Calculated properties

crystal  symmetry  case  theory  computed bandgap energy [eV]
NiClI  -  two-dimensional crystal, biaxially strained in plane by +0.5%  LDA+U  0.76
AcN  P63mc, No. 186  (0001) biaxial strain, ε∥ = +1.5%, ε⊥ = 0  LDA  0.00
BaPbHf2O6  Pmm2, No. 25  -  PBE0@PBE  5.69
PbSnZr2O6  P4/mmm, No. 123  -  HSE06@PBE  3.05
MoRuN2  Pnnm, No. 58  -  r2SCAN  0.00
Sn5SeTe4  I4/mmm, No. 139  -  PBEsol  0.00
InAgSi2O6  I-42m, No. 121  at 4 GPa  LDA  0.21
Nb2TiVO8  Cm, No. 8  (001) biaxial strain, ε∥ = -2.4%, ε⊥ = 0  HSE06  0.00
Ni2GeSi  Pmc21, No. 26  +1.5% shear deformation between [001] and [010]  LDA  0.00
Y2GeSiO7  Cm  -0.75% biaxial strain in the (010) plane  HSE06@PBE  6.19
ZrPtSi  Pnma, No. 62  ε_biax = +3% in the (001) plane  PBEsol  0.00
Cs4HfSnCl12  R-3m  -  HSE06@PBE  4.35